Calculated properties

At the r2SCAN meta-GGA level, an O atom (bonded to 1 In, 1 Ga and 2 Zn; to 1 In, 2 Ga and 1 Zn without the defect; 3.53 Å from the defect) at interstitial H (charge -1; as a hydroxyl; nearest metals Zn at 2.4 Å, Ga at 2.5 Å, Ga at 2.5 Å, In at 2.7 Å and Zn at 3.2 Å) in am-InGaZnO₄ (remark: such values missed their lab check; a learned potential made the glass; metals trap two of the electrons, and in HSE06 such forms are almost never as stable as charge +1; includes a lasting rearrangement of the glass) shows a quadrupole coupling C_Q of ¹⁷O of 4.07 MHz and a field-gradient asymmetry η of 0.40.
At the r2SCAN meta-GGA level, an O atom (bonded to 1 In and 2 Zn; to 1 In and 3 Zn without the defect; 3.45 Å from the defect) at an O vacancy holding one H (charge -1; as H on metal; the missing O was bonded to 2 Ga and 1 Zn; nearest metals Zn at 1.2 Å, Ga at 1.8 Å, Ga at 2.2 Å, Zn at 3.1 Å and Zn at 3.6 Å) in amorphous In-Ga-Zn-O (In:Ga:Zn = 1:3:2) (remark: such values missed their lab check; a learned potential made the glass; metals trap two of the electrons, and in HSE06 such forms are almost never as stable as charge +1; includes a lasting rearrangement of the glass) shows a quadrupole coupling C_Q of ¹⁷O of -5.76 MHz and a field-gradient asymmetry η of 0.81.
According to LAK on r2SCAN geometries, an O atom (bonded to 2 In, 1 Ga and 1 Zn; 2.62 Å from the defect) at interstitial H (charge +1; as a hydroxyl; nearest metals Ga at 2.4 Å, In at 2.6 Å, In at 2.7 Å, In at 2.8 Å and In at 3.1 Å) in amorphous In-Ga-Zn-O (In:Ga:Zn = 2:1:3) (remark: such values missed their lab check; a learned potential made the glass) has a quadrupole coupling C_Q of ¹⁷O of -2.70 MHz.
At the r2SCAN meta-GGA level, an O atom (bonded to 1 In, 1 Ga and 2 Zn; 3.12 Å from the defect) at interstitial H (charge +1; as a hydroxyl; nearest metals Zn at 2.4 Å, In at 2.5 Å, In at 2.8 Å, In at 3.0 Å and In at 3.1 Å) in amorphous In-Ga-Zn-O (In:Ga:Zn = 5:1:3) (remark: such values missed their lab check; a learned potential made the glass) shows a quadrupole coupling C_Q of ¹⁷O of -1.70 MHz and a field-gradient asymmetry η of 0.23.
At the HSE06 on r2SCAN geometries level, an O atom (bonded to 3 In and 1 Ga; 2.90 Å from the defect) at interstitial H (charge -1; as H on metal; nearest metals In at 1.9 Å, In at 2.2 Å, In at 2.5 Å, In at 2.6 Å and Zn at 3.2 Å) in amorphous In-Ga-Zn-O (In:Ga:Zn = 4:1:1) (remark: such values missed their lab check; a learned potential made the glass; usually not the lowest form at this charge; includes a lasting rearrangement of the glass) shows a quadrupole coupling C_Q of ¹⁷O of -3.22 MHz.
According to LAK on r2SCAN geometries, an O atom (bonded to 2 In and 2 Zn; 2.86 Å from the defect) at an O vacancy holding one H (charge +1; as H on metal; the missing O was bonded to 3 In and 1 Ga; nearest metals Ga at 1.9 Å, In at 2.2 Å, In at 2.4 Å, In at 2.5 Å and Ga at 3.4 Å) in amorphous In-Ga-Zn-O (In:Ga:Zn = 2:1:2) (remark: such values missed their lab check; a learned potential made the glass) has a quadrupole coupling C_Q of ¹⁷O of 2.53 MHz.
According to LAK on r2SCAN geometries, an O atom (bonded to 1 Ga and 2 Zn at 1.86 to 1.94 Å) in amorphous In-Ga-Zn-O (In:Ga:Zn = 3:1:2) (melt-quench model no. 5, without defects) (remark: such values missed their lab check; a learned potential made the glass) has a quadrupole coupling C_Q of ¹⁷O of 4.67 MHz.
At the HSE06 on r2SCAN geometries level, an O atom (bonded to 2 Ga and 1 Zn; 3.12 Å from the defect) at interstitial H (charge +1; as a hydroxyl; nearest metals Zn at 2.4 Å, Ga at 2.6 Å, Ga at 2.6 Å, Zn at 2.8 Å and Zn at 2.8 Å) in amorphous GaZnO_x (Ga/Zn = 5/1) (remark: such values missed their lab check; a learned potential made the glass) shows a quadrupole coupling C_Q of ¹⁷O of 6.08 MHz.